According to GGA-PBEsol, rhombohedral NiBi2Ba2Te2O12 [R-3, #148] has a largest local spin magnetic moment μ_spin of 1.526 Bohr magnetons.
At the GGA-PBEsol level, LiPrGe [P-62m] shows a largest local spin magnetic moment μ_spin of 1.995 Bohr magnetons.
According to PBEsol+SOC, the (001) surface of NdP5 [P21/m] (5.2 Å film) has a largest local spin magnetic moment μ_spin of 2.963 Bohr magnetons and a maximum absolute m_orb over all atomic sites of 2.021 Bohr magnetons.
According to revM11, Sb substituting for Te (SbTe) in monoclinic Ga2CdSe2Te2 [C2, #5] (1/10 substitution) (remark: doubtful: the result may have an error that comes from the set-up or the analysis) has a largest local spin magnetic moment μ_spin of 0.526 Bohr magnetons.
At the r²SCAN level, Ra2FeTaO6 [Fm-3m] (remark: not the ground state) shows a largest local spin magnetic moment μ_spin of 4.097 Bohr magnetons.
According to HSE06, tetragonal Tl9GdTe6 [I4/m, #87] has a largest local spin magnetic moment μ_spin of 6.895 Bohr magnetons.
According to LDA, triclinic TiCuO3 [P-1, #2] has a largest local spin magnetic moment μ_spin of 0.000 Bohr magnetons.
According to GGA-PBEsol, the (100) surface of PrSF [P4/nmm] (3.9 Å film) has a largest local spin magnetic moment μ_spin of 1.924 Bohr magnetons.